Simulation summary

When Se8 Sn2 Ta1 Zr1 [P2/m] is calculated with r2SCAN+D3(BJ), the a-axis length is 9.092 Å, the b is 3.720 Å, the cell parameter along the c axis is 9.148 Å, the mass density is 6.147 g cm⁻³, the average distance from each atom to its closest neighbor is 2.645 Å and the conventional unit cell angle β is 94.82 degrees.
We ran BEEF-vdW on Cr1 Fe1 Ge1 Ru1 [R3m] (remark: doubtful: the moment doesn't fit the electron count, so bands are partly filled on this k-mesh) and found that its calculated electronic gap between occupied and empty levels is 0.000 eV.
We ran rMS-RPBEl on a neutral F vacancy (site 3 of 5) in BaAgF5 [P-1] (28-atom cell, from the pure elements) (remark: doubtful: it includes the strain energy of another functional's geometry) and found that its formation enthalpy is 1.42 eV.
When a film, in (100) orientation, of Cl2 Fr4 O1 (~14 Å thick, indexed on the ordered crystal's axes) is calculated with optPBE-vdW, the VBM depth below vacuum is 2.36 eV.
We ran BEEF-vdW on TaPt [P4/mmm] (remark: doubtful: it includes the strain energy of another functional's geometry) and found that its formation energy from the elements is -0.58 eV atom⁻¹.
We ran DFT (PBEsol) on Al1 Pt2 [Fm-3m] and found that its D(E) averaged from about 0.4 eV below to about 0.4 eV above EF is 0.296 states/eV per atom.
We ran r2SCAN+D3(BJ) on Ni1 Se6 V2 [C2/m] and found that its mean interlayer spacing ⟨d⟩ is 6.081 Å.
We ran HISS+SOC on a 2D form of S1 Se1 Te2 Zr2 [Pm] (1-layer-thick film) (remark: doubtful: this k-mesh is coarse for a metal) and found that its electron affinity χ is 4.83 eV.
We ran hybrid DFT (HSE06) on the (11-20) surface plane of Cd2 S1 Te4 Zn3 [R3m] (8.6-Å-thick slab) and found that its calculated lowest direct bandgap is 2.431 eV.
We ran DFT (r2SCAN) on Se substituting for O in Cs3PtO4 [I4/mmm] (1 in 16) and found that its substitution energy is 1.62 eV.
We ran DFT (PBEsol) on neutral antisite Au on the Ag sublattice in Ag2 Au1 F6 Ga1 [C2/m] (30-atom host supercell) and found that its calculated largest Eg near the Fermi energy is 0.800 eV and its calculated electronic gap between occupied and empty levels is 0.800 eV.
When the (110) surface of AgSnInSe3 [Cmcm] (11.3 Å film) is calculated with r2SCAN+rVV10, the calculated band gap is 0.73 eV.